Computed values

* CH₃C(C)C(CH₃)CHO(a) → CH₃C(C)C(CH₃)CO(a) + H(a) on the Ru(101̄5) facet: harmonic transition-state theory on optB88-vdW//rev-vdW-DF2 (remark: the same calculation in rev-vdW-DF2 missed its lab check on barriers) log10 of the forward rate constant in s⁻¹ (200 °C) 7.7, log10 of the forward rate constant in s⁻¹ (300 °C) 8.7, log10 of the forward rate constant in s⁻¹ (400 °C) 9.4, log10 of the backward rate constant in s⁻¹ (300 °C, per site at unit coverages) 4.1
* surface reaction CH₂CH* + O* ⟶ C₂H₂* + OH* on the Pt(111) slab: harmonic transition-state theory on RPBE//rev-vdW-DF2 log10 of the forward rate constant in s⁻¹ (200 °C, per site at unit coverages) 1.5, log10 of the forward rate constant in s⁻¹ (300 °C, per site at unit coverages) 3.6, log10 of the forward rate constant in s⁻¹ (400 °C, per site at unit coverages) 5.0, log10 of the backward rate constant in s⁻¹ (300 °C, per site at unit coverages) 3.2
* reaction Rh(acac)(cod)* → Rh(acac)* + cod* on Rh(111), acac: acetylacetonate, cod: 1,5-cyclooctadiene: harmonic transition-state theory on optB88-vdW//rev-vdW-DF2 (remark: the same calculation in rev-vdW-DF2 missed its lab check on barriers; the path may rise further; only an estimate, as no saddle converged) log10 of the forward rate constant in s⁻¹ (200 °C) -2.9, log10 of the forward rate constant in s⁻¹ (300 °C) 0.1, log10 of the forward rate constant in s⁻¹ (400 °C) 2.2, log10 of the backward rate constant in s⁻¹ (300 °C, per site at unit coverages) 5.1, log10 of the reaction probability per collision from the gas (300 °C) 0.0
* BF₃(a) → BF₂(a) + F(a) on the Mo(110) facet: harmonic transition-state theory on r2SCAN+rVV10//rev-vdW-DF2 (remark: the same calculation in rev-vdW-DF2 missed its lab check on barriers) log10 of the forward rate constant in s⁻¹ (200 °C) 9.0, log10 of the forward rate constant in s⁻¹ (300 °C) 9.7, log10 of the forward rate constant in s⁻¹ (400 °C) 10.2, log10 of the backward rate constant in s⁻¹ (300 °C, per site at unit coverages) 9.4, log10 of the reaction probability per collision from the gas (300 °C) 0.0
* reaction tmeda* → CH3N(CH3)CH2CHN(CH3)CH3* + H* on Al/Ni-terminated NiAl(110), tmeda: tetramethylethylenediamine: harmonic transition-state theory on optB88-vdW//rev-vdW-DF2 (remark: the same calculation in rev-vdW-DF2 missed its lab check on barriers) log10 of the forward rate constant in s⁻¹ (200 °C) 0.9, log10 of the forward rate constant in s⁻¹ (300 °C) 3.1, log10 of the forward rate constant in s⁻¹ (400 °C) 4.6, log10 of the backward rate constant in s⁻¹ (300 °C, per site at unit coverages) 5.0, log10 of the reaction probability per collision from the gas (300 °C) -2.8
* formation of CHCHCC* and H* from CH₂CHCC* on the Mo/N-terminated β-Mo₂N(001) slab: harmonic transition-state theory on RPBE//rev-vdW-DF2 (remark: the program warned about an electronic state) log10 of the forward rate constant in s⁻¹ (200 °C) 7.0, log10 of the forward rate constant in s⁻¹ (300 °C) 8.1, log10 of the forward rate constant in s⁻¹ (400 °C) 8.8
* reaction Al(CH₃)₃Cl* + Ir(CO)₃* → Ir(CH₃)(CO)₃* + Al(CH₃)₂Cl* on the Al/Ir-terminated IrAl(110) surface: harmonic transition-state theory on rev-vdW-DF2 (remark: this method missed its lab check on barriers; only an estimate, as no saddle converged) log10 of the forward rate constant in s⁻¹ (200 °C, per site at unit coverages) 1.3, log10 of the forward rate constant in s⁻¹ (300 °C, per site at unit coverages) 3.0, log10 of the forward rate constant in s⁻¹ (400 °C, per site at unit coverages) 4.2, log10 of the backward rate constant in s⁻¹ (300 °C, per site at unit coverages) -4.0
* CH₃NCH₂* → CH₃NCH* + H* step on the Si-terminated IrSi(011) slab (axes b < a < c): harmonic transition-state theory on rev-vdW-DF2 (remark: this method missed its lab check on barriers) log10 of the forward rate constant in s⁻¹ (200 °C) 10.3, log10 of the forward rate constant in s⁻¹ (300 °C) 10.7, log10 of the forward rate constant in s⁻¹ (400 °C) 11.1, log10 of the backward rate constant in s⁻¹ (300 °C, per site at unit coverages) 7.5, log10 of the reaction probability per collision from the gas (300 °C) 0.0
* reaction iPr-amd* → CH3CH(CH3)NCCH3* + CH3CH(CH3)N* on Al-terminated θ-CuAl2(001), iPr-amd: N,N'-diisopropylacetamidinate: harmonic transition-state theory on RPBE//rev-vdW-DF2 log10 of the forward rate constant in s⁻¹ (200 °C) 5.6, log10 of the forward rate constant in s⁻¹ (300 °C) 6.7, log10 of the forward rate constant in s⁻¹ (400 °C) 7.5, log10 of the backward rate constant in s⁻¹ (300 °C, per site at unit coverages) -2.2
* the reaction Ni(CO)2* → Ni(CO)* + CO* on Si-terminated NiSi2(111): harmonic transition-state theory on RPBE//rev-vdW-DF2 log10 of the forward rate constant in s⁻¹ (200 °C) 4.5, log10 of the forward rate constant in s⁻¹ (300 °C) 5.9, log10 of the forward rate constant in s⁻¹ (400 °C) 6.9, log10 of the backward rate constant in s⁻¹ (300 °C, per site at unit coverages) 9.2
* reaction Ti(CH2)(CH3)Cp2* → Ti(CH3)Cp2* + CH2* on Si-terminated C54-TiSi2(111): harmonic transition-state theory on RPBE//rev-vdW-DF2 log10 of the forward rate constant in s⁻¹ (200 °C) 4.1, log10 of the forward rate constant in s⁻¹ (300 °C) 5.6, log10 of the forward rate constant in s⁻¹ (400 °C) 6.6, log10 of the backward rate constant in s⁻¹ (300 °C, per site at unit coverages) 7.2
* dissociation of adsorbed HCO into adsorbed CH and O on the Al/Rh-terminated RhAl(110) surface: harmonic transition-state theory on optB88-vdW//rev-vdW-DF2 (remark: the same calculation in rev-vdW-DF2 missed its lab check on barriers) log10 of the forward rate constant in s⁻¹ (200 °C) 1.7, log10 of the forward rate constant in s⁻¹ (300 °C) 3.7, log10 of the forward rate constant in s⁻¹ (400 °C) 5.0, log10 of the backward rate constant in s⁻¹ (300 °C, per site at unit coverages) 0.8